Relaxed structures from a DFT study of these cases:
- an N vacancy with added H near the interface of Si3N4 on Si(001)
- an N vacancy near the interface of Si3N4 on Si(001)

They can include metastable forms and reference structures, such as a clean host or a free molecule. Learned potentials proposed many of the starting structures, and made any amorphous part.

A periodic cell (H19N71Si163, charge +2), relaxed in r2SCAN:
253
Lattice="11.5491 0 0 0 11.5491 0 0.5542 0.4135 28.1478" pbc="T T T"
N 6.86 3.534 0.025
Si 6.565 8.952 0.03
N 11.405 5.023 0.102
N 6.556 10.643 0.103
H 0.091 5.998 0.253
N 4.037 3.909 0.469
N 4.154 0.198 0.569
Si 9.706 0.451 0.765
Si 9.925 4.551 0.978
Si 9.72 8.473 0.954
Si 2.476 3.447 1.144
Si 5.641 3.791 1.214
Si 2.546 11.514 1.233
Si 2.813 7.725 1.324
Si 5.649 11.407 1.399
Si 5.213 7.833 1.536
Si 9.96 2.357 2.221
Si 2.126 5.665 2.348
Si 9.767 6.394 2.381
Si 5.882 5.807 2.506
Si 9.631 10.199 2.486
Si 5.993 1.91 2.578
Si 2.157 9.63 2.583
Si 2.265 1.8 2.714
Si 5.719 9.67 2.927
Si 8.033 2.156 3.728
Si 0.184 6.048 3.698
Si 0.199 2.139 3.788
Si 7.871 6.049 3.769
Si 0.092 9.883 3.767
Si 3.967 5.768 3.889
Si 7.821 9.852 3.952
Si 4.147 1.927 4.055
Si 3.839 9.74 4.216
Si 0.176 4.106 5.117
Si 7.926 4.078 5.119
Si 0.161 7.924 5.147
Si 0.16 0.221 5.202
Si 7.893 0.27 5.233
Si 7.851 7.885 5.244
Si 4.044 3.924 5.308
Si 3.954 7.696 5.32
Si 4.003 0.118 5.501
Si 9.824 4.056 6.52
Si 9.805 0.179 6.606
Si 2.061 4.029 6.567
Si 6.021 4.03 6.563
Si 5.93 7.841 6.603
Si 2.018 7.853 6.611
Si 9.803 7.86 6.555
Si 2.009 0.203 6.691
Si 6.011 0.185 6.688
Si 9.807 2.149 7.922
Si 9.807 5.949 7.939
Si 5.974 2.144 7.983
Si 2.036 2.152 7.991
Si 2.054 5.934 7.96
Si 5.963 5.929 7.963
Si 2.066 9.771 7.979
Si 5.969 9.757 7.979
Si 9.803 9.771 7.956
Si 4.007 2.156 9.296
Si 7.906 2.15 9.32
Si 11.682 2.152 9.35
Si 11.706 5.938 9.337
Si 4.007 5.961 9.288
Si 7.886 5.951 9.315
Si 7.882 9.739 9.342
Si 4.016 9.774 9.308
Si 11.71 9.745 9.353
Si 4.014 0.186 10.594
Si 7.887 0.182 10.604
Si 11.714 0.178 10.624
Si 3.997 4.071 10.679
Si 7.876 4.065 10.714
Si 11.713 4.062 10.739
Si 4.013 7.849 10.7
Si 7.87 7.823 10.741
Si 11.724 7.822 10.748
Si 5.945 0.222 11.923
Si 2.1 0.207 11.954
Si 5.914 4.089 12.043
Si 9.796 11.672 11.966
Si 2.108 4.084 12.091
Si 9.794 4.074 12.092
Si 2.117 7.832 12.121
Si 5.916 7.83 12.101
Si 9.793 7.787 12.114
Si 2.137 2.108 13.344
Si 5.88 2.127 13.308
Si 9.799 2.059 13.265
Si 2.073 9.859 13.324
Si 5.981 9.868 13.279
Si 9.799 9.765 13.357
Si 2.137 5.932 13.596
Si 5.883 5.916 13.559
Si 9.799 5.919 13.594
Si 7.846 2.011 14.537
Si 11.723 2.031 14.594
Si 4.045 10.021 14.571
Si 7.865 9.745 14.687
Si 11.716 9.785 14.717
Si 4.019 2.199 14.781
Si 7.808 5.843 14.928
Si 11.763 5.93 14.986
Si 4.024 5.926 15.107
Si 7.854 11.719 15.948
Si 4.133 8.215 15.966
Si 11.645 11.736 16.019
Si 4.025 0.286 16.111
Si 7.849 3.732 16.083
Si 11.688 3.802 16.096
Si 7.799 7.868 16.148
Si 11.858 7.985 16.243
Si 3.983 3.811 16.558
H 9.636 9.804 17.128
Si 9.699 0.681 17.303
Si 9.773 3.143 17.293
Si 9.77 8.317 17.311
Si 2.009 0.265 17.392
Si 2.381 8.694 17.397
Si 6.017 11.693 17.416
Si 5.925 8.521 17.454
Si 6.145 3.178 17.642
Si 1.79 3.333 17.718
N 6.069 10.117 18.188
N 2.152 10.274 18.247
N 6.234 1.537 18.491
N 1.634 1.668 18.476
N 2.781 7.467 18.579
N 5.675 7.348 18.714
H 6.395 6.633 18.773
N 9.763 3.954 18.901
N 6.612 4.298 18.943
N 1.288 4.567 18.919
H 6.785 10.084 18.924
H 11.6 7.262 18.957
N 3.993 5.101 19.436
Si 4.201 6.835 19.392
N 11.201 9.918 19.445
Si 9.982 11.17 19.427
Si 1.371 7.415 19.595
Si 9.891 8.725 19.615
Si 8.18 4.032 19.697
Si 11.299 4.245 19.757
Si 1.316 10.209 19.795
Si 0.842 1.393 20.072
N 8.814 10.081 20.13
Si 5.335 4.237 20.158
Si 2.413 4.989 20.2
N 10.741 0.851 20.286
Si 6.291 1.648 20.28
H 10.13 1.619 20.545
N 1.692 8.807 20.585
N 4.897 2.633 20.704
N 7.68 2.633 20.681
N 0.518 2.949 20.662
H 4.1 10.005 20.797
N 1.743 11.603 20.811
N 1.773 6.402 20.862
N 9.349 7.752 20.969
H 6.229 8.599 20.986
N 8.371 5.042 21.096
N 4.216 7.196 21.169
N 10.947 5.072 21.262
H 3.758 3.691 21.405
N 5.89 0.476 21.48
N 5.757 5.033 21.639
H 6.588 5.616 21.572
Si 2.671 7.825 21.551
Si 8.412 9.2 21.588
Si 9.595 6.145 21.674
N 6.697 9.147 21.705
N 3.089 4.403 21.764
N 4.038 10.062 21.818
Si 11.233 3.494 22.044
Si 8.249 3.586 22.02
Si 4.54 1.584 22.182
Si 4.368 5.806 22.214
Si 5.728 10.463 22.248
Si 2.877 11.344 22.187
N 9.758 2.783 22.368
H 11.616 8.767 22.493
H 11.046 11.585 22.775
Si 2.498 3.095 22.892
N 11.332 7.967 23.047
N 2.454 8.052 23.148
N 0.802 3.062 23.231
N 9 9.53 23.223
N 9.301 6.408 23.411
N 7.968 3.798 23.73
N 8.202 0.925 23.828
N 5.283 1.905 23.796
Si 9.84 8.074 23.828
N 2.19 10.826 23.788
N 10.922 11.525 23.787
Si 9.084 2.397 23.9
N 4.244 5.934 23.916
Si 1.122 7.415 23.924
N 6.062 10.746 23.962
N 1.379 5.769 24.071
Si 9.246 11.075 24.156
H 4.453 7.869 24.294
Si 6.541 0.827 24.386
N 3.064 3.541 24.417
Si 2.705 9.217 24.357
H 0.616 5.246 24.492
Si 8.4 5.325 24.48
N 4.323 8.769 24.742
Si 0.846 11.525 24.735
Si 2.836 5.217 24.765
Si 11.963 2.727 24.851
N 7.051 6.298 24.883
Si 5.519 5.608 25.028
N 10.257 2.501 25.073
Si 4.449 2.764 25.074
N 1.42 8.406 25.333
Si 5.579 9.74 25.287
N 1.308 1.477 25.514
N 10.11 8.386 25.553
N 5.245 4.106 25.784
N 8.827 10.834 25.837
N 11.937 4.07 25.91
N 9.117 4.893 26.014
N 6.564 0.982 26.14
N 11.93 10.7 26.115
Si 11.675 9.026 26.25
N 3.917 1.728 26.342
Si 10.292 3.719 26.251
N 6.994 8.833 26.282
Si 8.834 9.224 26.344
Si 6.778 7.067 26.446
N 2.818 5.341 26.501
N 4.75 10.567 26.502
N 5.212 6.484 26.577
Si 2.3 1.712 26.943
Si 5.035 0.617 26.988
H 4.041 10.02 26.973
Si 7.997 11.937 26.993
Si 4.45 5.035 27.073
Si 1.413 4.571 27.161
H 10.23 3.264 27.641
Si 8.585 5.088 27.683
N 7.798 6.589 27.698
Si 11.999 11.07 27.796
N 9.022 1.328 27.882
N 2.048 3.177 27.94
H 2.98 8.32 28.043
N 11.605 9.253 28.014
N 2.026 11.883 28.001
H 7.744 2.978 28.099
H 8.401 7.318 28.068
N 8.849 9.009 28.058

A periodic cell (H19N71Si163), relaxed in r2SCAN:
253
Lattice="11.5491 0 0 0 11.5491 0 0.5542 0.4135 28.1478" pbc="T T T"
N 6.874 3.543 0.029
Si 6.568 8.953 0.028
N 11.415 5.046 0.123
N 6.544 10.642 0.086
H 0.155 5.992 0.34
N 4.153 0.224 0.542
N 4.055 3.897 0.466
Si 9.704 0.476 0.766
Si 9.926 4.586 0.995
Si 9.729 8.498 0.953
Si 2.493 3.448 1.151
Si 5.656 3.795 1.221
Si 2.547 11.524 1.214
Si 2.822 7.725 1.32
Si 5.643 11.418 1.382
Si 5.219 7.838 1.536
Si 9.964 2.379 2.207
Si 2.141 5.664 2.344
Si 9.779 6.421 2.379
Si 5.891 5.815 2.505
Si 9.641 10.228 2.471
Si 5.998 1.91 2.573
Si 2.168 9.643 2.56
Si 2.269 1.796 2.706
Si 5.721 9.688 2.912
Si 8.039 2.164 3.722
Si 0.196 6.064 3.699
Si 0.199 2.15 3.781
Si 7.879 6.064 3.769
Si 0.106 9.892 3.76
Si 3.976 5.779 3.89
Si 7.83 9.86 3.938
Si 4.15 1.931 4.052
Si 3.845 9.743 4.206
Si 0.186 4.113 5.105
Si 7.933 4.087 5.111
Si 0.174 7.935 5.139
Si 0.168 0.228 5.192
Si 7.898 0.275 5.224
Si 7.855 7.901 5.237
Si 4.051 3.931 5.299
Si 3.954 7.712 5.315
Si 4.009 0.124 5.492
Si 9.831 4.065 6.513
Si 9.813 7.868 6.549
Si 9.813 0.183 6.6
Si 2.066 4.036 6.561
Si 6.025 4.039 6.558
Si 2.027 7.856 6.614
Si 5.934 7.85 6.598
Si 2.017 0.208 6.688
Si 6.017 0.191 6.684
Si 9.815 2.157 7.914
Si 9.815 5.957 7.933
Si 2.043 2.16 7.986
Si 5.982 2.154 7.979
Si 2.058 5.938 7.959
Si 5.971 5.941 7.957
Si 2.069 9.775 7.979
Si 5.974 9.764 7.978
Si 9.809 9.774 7.952
Si 4.014 2.163 9.295
Si 7.914 2.157 9.317
Si 11.689 2.156 9.349
Si 11.713 5.938 9.337
Si 4.013 5.964 9.288
Si 7.891 5.957 9.312
Si 7.887 9.746 9.343
Si 4.021 9.783 9.311
Si 11.717 9.751 9.356
Si 4.02 0.195 10.599
Si 7.894 0.191 10.605
Si 11.714 0.183 10.629
Si 4.006 4.077 10.685
Si 7.886 4.074 10.715
Si 11.716 4.066 10.744
Si 7.876 7.827 10.743
Si 11.727 7.822 10.75
Si 4.018 7.853 10.704
Si 5.954 0.23 11.925
Si 2.104 0.214 11.958
Si 5.924 4.091 12.048
Si 9.798 11.681 11.974
Si 2.114 4.085 12.096
Si 9.799 4.076 12.098
Si 2.12 7.836 12.124
Si 5.923 7.836 12.107
Si 9.798 7.791 12.116
Si 5.888 2.132 13.318
Si 9.799 2.065 13.28
Si 2.081 9.865 13.328
Si 5.987 9.879 13.285
Si 2.14 2.111 13.357
Si 9.804 9.767 13.362
Si 2.141 5.933 13.603
Si 5.889 5.919 13.567
Si 9.804 5.923 13.601
Si 7.849 2.014 14.553
Si 11.722 2.041 14.604
Si 4.052 10.026 14.573
Si 7.874 9.743 14.691
Si 11.721 9.8 14.717
Si 4.025 2.2 14.785
Si 7.816 5.844 14.936
Si 11.765 5.938 14.993
Si 4.028 5.924 15.114
Si 4.144 8.217 15.965
Si 7.865 11.713 15.958
Si 11.656 11.746 16.033
Si 4.028 0.289 16.121
Si 7.835 3.737 16.101
Si 11.686 3.808 16.112
Si 7.801 7.868 16.161
Si 0.321 7.999 16.242
Si 3.974 3.803 16.573
H 9.646 9.818 17.123
Si 9.707 0.691 17.315
Si 9.764 3.152 17.301
Si 9.781 8.331 17.305
Si 2.015 0.274 17.402
Si 2.398 8.698 17.394
Si 6.028 11.671 17.404
Si 5.925 8.497 17.468
Si 6.13 3.182 17.663
Si 1.783 3.341 17.737
N 6.07 10.097 18.195
N 2.174 10.279 18.249
N 6.26 1.518 18.473
N 1.635 1.676 18.497
N 2.791 7.45 18.556
N 5.665 7.309 18.714
H 6.373 6.579 18.757
N 9.742 3.965 18.906
N 1.277 4.558 18.939
H 11.6 7.308 18.913
H 6.799 10.07 18.919
N 6.551 4.267 18.993
N 3.962 5.055 19.437
Si 4.19 6.787 19.398
Si 10.004 11.184 19.441
N 11.226 9.935 19.454
Si 1.375 7.426 19.554
Si 9.919 8.736 19.607
Si 8.147 4.039 19.701
Si 11.286 4.249 19.758
Si 1.349 10.219 19.801
Si 0.86 1.408 20.102
N 8.834 10.088 20.133
Si 6.354 1.616 20.246
Si 5.241 4.161 20.236
N 10.762 0.852 20.321
Si 2.403 4.96 20.26
H 10.149 1.611 20.601
N 1.725 8.807 20.565
N 4.928 2.529 20.726
N 7.703 2.623 20.674
N 0.506 2.964 20.703
N 1.716 6.408 20.822
H 4.109 9.839 20.84
N 1.783 11.612 20.817
N 9.368 7.757 20.957
H 6.25 8.495 21.033
N 8.337 5.053 21.1
N 10.91 5.09 21.247
N 4.19 7.145 21.168
N 6.042 0.407 21.458
Si 2.638 7.764 21.538
H 6.511 5.606 21.557
Si 8.438 9.191 21.579
N 5.722 4.979 21.684
Si 9.568 6.152 21.663
N 6.732 9.078 21.715
N 3.035 4.509 21.82
N 4.096 10.057 21.836
Si 8.217 3.595 22.023
Si 4.728 1.456 22.119
Si 11.172 3.538 22.051
Si 4.292 5.719 22.223
Si 5.784 10.41 22.237
Si 2.963 11.367 22.169
H 2.661 2.068 22.266
N 9.723 2.789 22.369
H 11.62 8.769 22.491
H 11.05 11.602 22.754
Si 2.349 3.366 22.856
N 11.338 7.976 23.055
N 2.448 8.062 23.132
N 9.017 9.543 23.215
N 0.697 3.254 23.29
N 9.291 6.422 23.405
N 7.953 3.812 23.739
N 8.209 0.931 23.829
N 5.305 1.903 23.757
Si 9.845 8.083 23.826
N 2.229 10.862 23.772
N 10.936 11.546 23.767
Si 9.071 2.414 23.908
N 4.235 5.957 23.934
Si 1.129 7.444 23.943
N 6.087 10.736 23.953
Si 9.261 11.088 24.149
N 1.367 5.81 24.162
H 4.456 7.869 24.274
Si 2.724 9.243 24.322
Si 6.553 0.821 24.382
N 3.051 3.559 24.375
Si 8.393 5.34 24.481
H 0.606 5.296 24.597
N 4.332 8.769 24.729
Si 0.867 11.553 24.71
Si 2.846 5.237 24.792
Si 11.931 2.767 24.869
N 7.046 6.31 24.883
Si 4.432 2.769 25.015
Si 5.514 5.615 25.02
N 10.231 2.509 25.094
N 1.437 8.462 25.324
Si 5.585 9.737 25.278
N 1.306 1.514 25.485
N 10.12 8.4 25.549
N 5.236 4.098 25.754
N 8.83 10.839 25.828
N 11.911 4.073 25.969
N 9.111 4.913 26.015
N 6.564 0.987 26.128
N 11.926 10.74 26.094
Si 11.685 9.065 26.239
N 3.912 1.733 26.294
Si 10.264 3.722 26.277
N 6.995 8.834 26.279
Si 8.839 9.23 26.342
Si 6.776 7.068 26.448
N 2.827 5.327 26.523
N 4.748 10.578 26.479
N 5.219 6.468 26.585
Si 2.303 1.731 26.921
H 4.03 10.037 26.943
Si 5.029 0.63 26.964
Si 7.994 11.938 26.99
Si 4.463 5.013 27.071
Si 1.413 4.577 27.191
H 10.163 3.256 27.654
Si 8.593 5.105 27.691
N 7.799 6.601 27.702
Si 11.995 11.106 27.78
N 9.009 1.329 27.881
N 2.061 3.177 27.948
H 2.99 8.316 28.037
N 11.604 9.291 27.999
N 2.033 11.897 27.974
H 7.765 2.988 28.109
H 8.404 7.333 28.064
N 8.854 9.018 28.054

A periodic cell (H19N71Si163, charge +1, net moment 1 μB), relaxed in r2SCAN:
253
Lattice="11.5491 0 0 0 11.5491 0 0.5542 0.4135 28.1478" pbc="T T T"
N 6.832 3.535 0.006
N 11.376 5.004 0.096
Si 6.582 8.956 0.063
N 6.558 10.643 0.12
H 0.107 5.953 0.314
N 4.048 3.914 0.513
N 4.151 0.23 0.563
Si 9.716 0.429 0.783
Si 9.915 4.518 1.008
Si 9.727 8.438 0.985
Si 2.476 3.445 1.168
Si 5.66 3.788 1.249
Si 2.545 11.508 1.236
Si 2.821 7.719 1.325
Si 5.641 11.417 1.41
Si 5.218 7.829 1.548
Si 9.97 2.332 2.223
Si 2.124 5.66 2.348
Si 9.761 6.366 2.385
Si 5.892 5.807 2.521
Si 9.636 10.188 2.48
Si 6.001 1.902 2.591
Si 2.167 9.628 2.576
Si 2.259 1.784 2.713
Si 5.716 9.678 2.927
Si 8.042 2.144 3.735
Si 0.182 6.047 3.703
Si 0.197 2.134 3.798
Si 7.873 6.042 3.787
Si 0.102 9.878 3.767
Si 3.966 5.766 3.89
Si 7.826 9.842 3.949
Si 4.144 1.923 4.056
Si 3.841 9.729 4.22
Si 0.18 4.101 5.11
Si 7.929 4.067 5.12
Si 0.164 7.921 5.14
Si 0.164 0.212 5.201
Si 7.895 0.257 5.232
Si 7.851 7.885 5.244
Si 4.043 3.921 5.301
Si 3.947 7.696 5.318
Si 4.003 0.116 5.495
Si 9.826 4.055 6.517
Si 9.808 0.172 6.605
Si 2.059 4.027 6.561
Si 6.017 4.024 6.559
Si 2.018 7.843 6.61
Si 5.927 7.836 6.599
Si 9.807 7.858 6.553
Si 2.012 0.197 6.69
Si 6.01 0.18 6.684
Si 9.809 2.147 7.914
Si 9.809 5.947 7.932
Si 5.973 2.142 7.977
Si 2.035 2.15 7.983
Si 2.05 5.929 7.954
Si 5.964 5.927 7.954
Si 2.063 9.763 7.973
Si 5.967 9.752 7.974
Si 9.803 9.764 7.953
Si 7.906 2.15 9.311
Si 4.004 2.154 9.289
Si 11.683 2.151 9.344
Si 7.883 5.948 9.305
Si 11.707 5.932 9.331
Si 4.004 5.956 9.278
Si 7.88 9.738 9.337
Si 4.014 9.773 9.303
Si 11.713 9.744 9.35
Si 4.011 0.186 10.589
Si 7.888 0.185 10.596
Si 11.712 0.177 10.619
Si 3.993 4.071 10.672
Si 7.877 4.067 10.705
Si 11.711 4.062 10.734
Si 4.01 7.845 10.691
Si 7.867 7.818 10.733
Si 11.722 7.817 10.74
Si 2.098 0.208 11.95
Si 5.945 0.226 11.912
Si 5.91 4.088 12.029
Si 9.796 11.677 11.959
Si 2.106 4.083 12.086
Si 9.792 4.075 12.081
Si 2.113 7.833 12.112
Si 5.913 7.831 12.09
Si 9.791 7.786 12.099
Si 2.139 2.108 13.343
Si 5.879 2.132 13.299
Si 9.803 2.065 13.257
Si 9.792 9.763 13.341
Si 2.066 9.858 13.318
Si 5.972 9.874 13.264
Si 5.878 5.915 13.544
Si 2.135 5.934 13.589
Si 9.797 5.921 13.582
Si 7.849 2.026 14.515
Si 11.722 2.033 14.586
Si 4.04 10.027 14.555
Si 7.86 9.746 14.661
Si 11.702 9.784 14.703
Si 4.021 2.2 14.774
Si 7.806 5.851 14.904
Si 11.757 5.93 14.973
Si 4.024 5.932 15.095
Si 7.843 11.726 15.909
Si 4.124 8.224 15.952
Si 11.632 11.732 16.005
Si 4.006 0.288 16.105
Si 7.867 3.75 16.061
Si 11.714 3.803 16.091
Si 7.772 7.873 16.125
Si 11.836 7.98 16.231
Si 3.993 3.819 16.549
H 9.604 9.787 17.139
Si 9.674 0.682 17.272
Si 9.792 3.158 17.272
Si 9.737 8.296 17.294
Si 5.915 8.548 17.437
Si 2.359 8.688 17.365
Si 6.018 11.71 17.366
Si 1.985 11.803 17.373
Si 6.166 3.235 17.618
Si 1.812 3.322 17.719
N 6.068 10.145 18.168
N 2.111 10.254 18.223
N 6.262 1.564 18.435
N 1.621 1.656 18.463
N 2.775 7.479 18.562
H 6.377 6.652 18.735
N 5.68 7.393 18.719
N 9.803 4.006 18.868
N 6.653 4.358 18.925
N 1.346 4.541 18.946
H 11.583 7.226 18.906
H 6.812 10.108 18.876
N 4.029 5.15 19.435
Si 4.202 6.884 19.388
N 11.131 9.88 19.423
Si 9.923 11.142 19.378
Si 1.352 7.397 19.543
Si 9.821 8.7 19.603
Si 8.224 4.074 19.659
Si 11.334 4.254 19.743
Si 1.246 10.177 19.745
Si 0.769 1.367 20.022
N 8.75 10.063 20.113
N 10.661 0.853 20.217
Si 6.39 1.695 20.184
Si 5.378 4.332 20.16
Si 2.481 4.972 20.227
H 10.032 1.637 20.355
N 7.789 2.632 20.601
N 0.47 2.917 20.638
N 1.634 8.79 20.572
N 5.073 2.734 20.666
N 1.746 6.391 20.816
N 1.614 11.558 20.761
H 3.991 10.36 20.857
N 9.302 7.753 20.99
H 6.143 8.708 21.014
N 8.395 5.037 21.091
N 4.192 7.245 21.168
N 10.951 5.06 21.27
N 5.981 0.585 21.497
Si 2.613 7.783 21.513
N 5.799 5.129 21.643
H 6.592 5.758 21.582
Si 8.355 9.218 21.594
Si 9.592 6.143 21.68
N 6.625 9.243 21.737
N 3.102 4.514 21.816
N 3.964 10.388 21.88
Si 11.169 3.449 21.997
Si 8.27 3.574 21.991
Si 4.909 1.852 22.143
Si 4.359 5.814 22.209
H 3.413 1.455 22.306
Si 5.683 10.588 22.286
Si 2.549 11.366 22.284
N 9.735 2.724 22.373
H 11.633 8.612 22.412
H 11.035 11.564 22.809
N 11.329 7.877 23.044
Si 2.138 4.033 23.09
N 2.449 7.994 23.13
N 0.74 3.13 23.218
N 8.993 9.522 23.226
N 9.295 6.395 23.417
N 7.984 3.805 23.717
N 5.407 2.038 23.82
Si 9.832 8.06 23.827
N 10.899 11.521 23.819
N 8.206 0.929 23.865
Si 9.082 2.4 23.914
N 4.33 5.986 23.945
Si 1.131 7.321 23.892
N 2.092 10.688 23.879
N 1.525 5.62 24.042
N 6.026 10.819 24.004
Si 9.233 11.068 24.179
H 4.508 7.883 24.265
Si 6.57 0.871 24.449
N 3.047 3.617 24.433
Si 2.682 9.121 24.39
Si 8.426 5.312 24.495
H 0.823 5.162 24.692
N 4.328 8.764 24.737
Si 11.959 2.703 24.841
Si 0.81 11.477 24.781
Si 3.036 5.286 24.935
N 7.105 6.299 24.938
N 10.264 2.507 25.08
Si 4.422 2.79 25.056
Si 5.579 5.631 25.069
Si 5.565 9.759 25.3
N 1.399 8.227 25.35
N 1.284 1.448 25.514
N 10.101 8.368 25.551
N 5.174 4.148 25.805
N 11.973 4.091 25.878
N 8.823 10.831 25.854
N 9.136 4.871 26.032
N 11.946 10.612 26.14
N 6.571 1.008 26.187
N 3.906 1.711 26.286
Si 10.326 3.716 26.267
N 7.003 8.842 26.29
Si 11.678 8.938 26.277
Si 8.837 9.221 26.36
Si 6.821 7.087 26.489
N 4.745 10.571 26.523
N 2.825 5.426 26.615
N 5.253 6.502 26.616
Si 2.297 1.688 26.936
Si 5.03 0.628 26.996
H 4.079 10.014 27.042
Si 8.006 11.937 27.029
Si 1.414 4.561 27.19
Si 4.478 5.079 27.153
H 10.348 3.23 27.642
Si 8.593 5.067 27.705
N 7.842 6.586 27.726
Si 12.007 11.016 27.818
N 9.048 1.331 27.881
N 2.076 3.165 27.92
H 3.002 8.323 28.04
N 11.62 9.184 28.037
N 2.034 11.86 27.988
H 7.717 2.978 28.088
H 8.434 7.305 28.127
N 8.862 9.012 28.069
